Within ωB97M-V/SMD//B3LYP-D4 with 12 explicit outer waters, the aqueous [Ru(HCO3)(OH)(H2O)4]⁺ ion (octahedral, doublet, ligand bound by 1 O, protonated at O; ligand, in any protonation state: carbonate) is found to have a total charge on the outer waters from IAO population analysis of 0.48 e. Within PBEsol ΔSCF on r²SCAN+rVV10 geometries, an O atom (in C2H6InO3; bonded to 2 O) of the adsorbed product of the step O-InMe2* + O3 → O-InMe(OOOMe)* (earlier: InMe3 binds at O-H and loses Me as CH4) on α-cristobalite SiO2(101) with 4.9 single silanols per nm² (coverage 0.61 per nm²) (remark: its lab check passed, but had no case like this; the product may have lower forms) is found to have a BE(O 1s) relative to E_vac of the surface prior to adsorption (single-line experimental calibration) of 540.51 eV and a ΔEB(O 1s) relative to the substrate line of 2.57 eV. Within LC-ωPBE-D3(BJ)/SMD//B3LYP-D4, the reaction in which peracetic acid oxidizes the Si–Ge bond of the SiGe model cluster SiHF2–GeH3 in water (extra explicit H2O: 3, etchant: 1 mol/L, reaction type: multistep oxidation) (remark: this method missed its lab check; the change with temperature is unreliable; ωB97M-V's barriers for Ge and SiGe are far above those from measured etch rates) is found to have a log10(k_Eyring/s⁻¹) per bond at 80 °C with 1 mol/L etchant of 1.9. The step along the [1-210] direction, of the type produced by an offcut toward (10-10), on the (10-11)-oriented surface of Ru [P6_3/mmc] (one-layer step derived from non-reconstructed vicinal (30-32), 13.4 Å terraces capped by a narrowly spaced plane pair, energetically preferred edge termination at the PBEsol level, its lowest-coordination site being Ru with 8 nearest neighbors) was studied in RPBE on rescaled PBEsol geometries (remark: such dipoles came out smaller than the few measured ones), where its step dipole per period along the edge (positive values lower the work function) equals 0.048 D. Within PBE0-D3(BJ)//ωB97X-D3(BJ), the ligand redistribution MoOCl4(g) + SiH(CH3)3(g) → MoH(O)Cl3(g) + SiCl(CH3)3(g) (remark: not checked against measurements) is found to have a ΔH_rxn at 298 K of -61.5 kJ mol⁻¹. Within HSE06 on r²SCAN geometries, an O atom (bonded to 2 Ga and 2 Zn; 2.41 Å from the defect) at interstitial H (charge -1; as H on metal; nearest metals Ga at 1.6 Å, Zn at 2.0 Å, Zn at 2.4 Å, Ga at 3.1 Å and Zn at 3.1 Å) in amorphous InGaZnO4 (cooled at 3 K/ps) (remark: such values missed their lab check; a learned potential made the glass; usually not the lowest form at this charge) is found to have a C_Q(¹⁷O) of 5.15 MHz. the aqueous half-reaction [MoOCl(OH)2(H2O)2] + e⁻ ⇌ [MoCl(OH)4(H2O)]⁻ was studied in LC-ωPBE-D3(BJ)/SMD//B3LYP-D4 with no outer waters and a literature proton hydration energy (remark: the same calculation in ωB97M-V/SMD missed its lab check; the method's mean absolute error on like measurements is 0.44 V), where its E⁰ vs. standard hydrogen electrode equals -0.50 V. Within HSE06 ΔSCF on r²SCAN+rVV10 geometries, an O atom (in C3H9OSi; bonded to Si, and to Si of the surface) of reacted SiMe3(OMe) (split into C3H9OSi (on Si) and CH3 (on Si)) on unpassivated silicon (100) in the p(2×2) tilted-dimer structure (coverage 0.85 × 10¹⁴ cm⁻²) (remark: its lab check passed, but had no case like this; other products may be lower) is found to have a BE(O 1s) relative to E_vac of the surface prior to adsorption (single-line experimental calibration) of 536.28 eV. Within r²SCAN, the Σ13 CSL boundary in fcc Ir (symmetric tilt, (431) plane, [-111] axis) (remark: this method missed its lab check) is found to have a GB energy of 1.851 J/m² and an interfacial excess volume per unit area of 0.34 Å. Within r²SCAN+rVV10, Ge on Se's site in free-standing monolayer 2H-MoSe2 (remark: such values missed their lab check) is found to have a trap level Et − Ev (0/-) of 0.83 eV, a trap depth Ec − Et (0/-) of 0.75 eV, a position of the 0/-1 defect transition level relative to E_vac of -4.75 eV, a trap level Et − Ev (-/2-) of 1.94 eV, a trap depth Ec − Et (-/2-) of -0.37 eV and a position of the -1/-2 defect transition level relative to E_vac of -3.64 eV. atomic Ni adsorbed on Al/Ni-terminated NiAl(110) precovered with 6.4 O per nm² (0.94 nm² cell) was studied in rev-vdW-DF2 (remark: this method missed its lab check on clean surfaces; the search may have missed a lower arrangement of the layer), where its formation energy relative to Ni(s) equals 1.03 eV and its adsorption energy penalty vs. the clean surface (positive = weaker binding) equals 0.07 eV. the gas-phase ion-pair formation e⁻ + SiMe3Cl → SiMe3⁺ + Cl⁻ + e⁻ was studied in B2GP-PLYP-D3(BJ)//ωB97X-D3(BJ) (remark: not checked against measurements), where its thermodynamic threshold (T = 0 K) equals 7.65 eV. A Zn atom (neighbours O at 1.97, 2.01, 2.01 and 2.05 Å; H at 1.76 Å; nearest metal Zn at 2.97 Å; 1.76 Å from the defect) at interstitial H (charge 0; as H on metal; nearest metals Zn at 1.8 Å, Zn at 2.4 Å, Zn at 2.4 Å, Zn at 2.7 Å and Zn at 3.1 Å) in amorphous In-Ga-Zn oxide (In:Ga:Zn = 1:1:2) was studied in LAK on r²SCAN geometries (remark: a learned potential made the glass; the isotropic part lacks core polarization; this form is never the stable one in HSE06), where its ⁶⁷Zn isotropic hf coupling equals -61.8 MHz, its ⁶⁷Zn hyperfine principal value (smallest in magnitude) equals -42.6 MHz, its intermediate-magnitude principal value of the ⁶⁷Zn hyperfine tensor equals -65.0 MHz and its zinc-67 principal hyperfine parameter A of largest magnitude equals -77.9 MHz. Within ωB97M-V//r²SCAN+rVV10, Mn(MeCp)(CO)3 adsorbed on hydroxylated α-Al2O3(0001), with 15.3 bridging OH per nm² (undissociated, 0.73 molecules/nm²) (remark: not checked against measurements) is found to have an adsorption energy (negative if bound) of -0.83 eV. Within r²SCAN+rVV10, a free-standing Hf0.5Zr0.5O2 slab (parent phase: polar orthorhombic Pca21, orientation: (010), cation layers: 6) (spontaneous polarization along c, Hf and Zr on alternating atomic planes, substitutional NH on O sites at 1 per 27 Å² of each surface) (remark: not checked against measurements; sensitive to the arrangement of H) is found to have a bond length averaged over cation layer 1 counting inward from the surface with the higher vacuum level E_vac of 2.105 Å, a bond length averaged over cation layer 2 counting inward from the surface with the higher vacuum level E_vac of 2.119 Å, a bond length averaged over cation layer 3 counting inward from the surface with the higher vacuum level E_vac of 2.138 Å, a bond length averaged over cation layer 4 counting inward from the surface with the higher vacuum level E_vac of 2.138 Å, a bond length averaged over cation layer 5 counting inward from the surface with the higher vacuum level E_vac of 2.111 Å and a bond length averaged over cation layer 6 counting inward from the surface with the higher vacuum level E_vac of 2.098 Å. Within PBEsol, tin on the indium site in bixbyite In2O3 [Ia-3] (In site with S6 symmetry, charge state +1) is found to have a smallest eigenvalue of the on-site force-constant matrix of Sn of 16.2 eV/Å², a Sn self-force constant in the principal direction of intermediate stiffness of 25.1 eV/Å² and a largest eigenvalue of the on-site force-constant matrix of Sn of 25.1 eV/Å². Within LAK on r²SCAN geometries, an In atom (bonded to 5 O at 2.08 to 2.30 Å) in amorphous In-Ga-Zn oxide (In:Ga:Zn = 1:3:2) (defect-free, quenched sample 5) (remark: such values missed their lab check, which had only other elements; a learned potential made the glass; the sign means little, as η is near 1) is found to have a nuclear quadrupole interaction constant C_Q(¹¹⁵In) of -270 MHz. Within binary-encounter-Bethe (BEB) theory on Hartree-Fock orbitals with an ωB97M-V threshold, gaseous SiFCl2 (name: dichlorofluorosilyl radical) (remark: not checked against measurements) is found to have a peak position of the electron-impact ionization cross section of 76 eV. Within rev-vdW-DF2 on r²SCAN+rVV10 geometries, the reaction Si-O + H2 → Si-H + H-O of one molecule with one Si-O bond in amorphous SiOCN with 11% H (modelled as Si40O40N18C10H14) (mean over 3 typical bonds) (remark: barely checked against measurements; the glass is a bond-switching model; probably about 0.2 eV too low, to judge by coupled cluster on molecules; at some sites the attacked bond doesn't fully break) is found to have a TS energy (relative to the isolated molecule and bare glass) of 2.75 eV and a reaction barrier measured from the molecule's most stable state beside the bond of 2.73 eV. Within PBE0-D3(BJ)/SMD//B3LYP-D4 with no outer waters, the aqueous conversion of [Mg(C2H6O7P2)(H2O)4] (octahedral, singlet, ligand bound by 2 phosphoryl O, protonated at alcohol O and phosphoryl O ×2) to [Mg(C2H6O7P2)(H2O)5] (octahedral, singlet, ligand bound by 1 phosphoryl O, protonated at alcohol O and phosphoryl O ×2) (balanced by liquid water; ligand, in any protonation state: 1-hydroxyethane-1,1-diphosphonate) (remark: not checked against measurements) is found to have a standard Gibbs energy change at 25 °C of 1.6 kJ mol⁻¹. Within HSE06 on r²SCAN geometries, an O atom (neighbours Ga at 1.86 Å (which has 5 O), Ga at 1.89 Å (3 O), Ga at 1.93 Å (5 O); 3.71 Å from the defect) at an O vacancy holding two H (charge +1; as one H on metal and a hydroxyl; the missing O was bonded to 3 Ga; nearest metals Ga at 2.0 Å, Ga at 2.2 Å, Ga at 2.6 Å, Ga at 2.7 Å and Ga at 2.9 Å) in non-crystalline Ga2O3 (remark: not checked against measurements; a learned potential made the glass; this form is never the stable one in HSE06) is found to have a ¹⁷O isotropic hyperfine coupling constant of -75.4 MHz, an oxygen-17 principal hyperfine parameter A of smallest magnitude of -65.0 MHz, a principal value of A(¹⁷O) with the second-largest magnitude of -65.9 MHz and a largest-magnitude ¹⁷O A-tensor principal component of -95.3 MHz. Within HSE06-D3(BJ)//r²SCAN+rVV10, the reaction Cl(g) + H* → HCl(g) (abstraction by a radical) at a surface Si atom at a step's edge on H-terminated 4H-SiC(000-1) with bilayer steps (A = 2.62 nm² per surface cell) (remark: not checked against measurements; a carrier lies partly on the slab's underside) is found to have an E_rxn (separated products vs. separated reactants) of -0.63 eV. Within PBE0-D3(BJ)//ωB97X-D3(BJ), gaseous CHF2CF2CHF2 (name: 1,1,2,2,3,3-hexafluoropropane) (remark: not checked against measurements; the ion is at best metastable) is found to have an adiabatic EA (anion relaxes to weakly associated fragments) of -0.03 eV and a vertical detachment energy of the anion (weakly bound fragments) of 4.66 eV. Within DD-PBE0, nitrogen incorporated in place of oxygen in an amorphous In-Zn-O network (In-to-Zn ratio of 1 to 2) (Fermi level at Ec, reference states 1/2 N2 and 1/2 O2, first shell of the O site before defect formation: Zn 2.00 Å, In 2.08 Å, Zn 2.09 Å, In 2.09 Å) (remark: a learned potential made the glass; not checked against measurements, and a related check on crystals missed; one site in one model; may include the glass's own relaxation) is found to have an E^f (q = +1) of 5.03 eV and an E^f (q = -1) of 3.76 eV.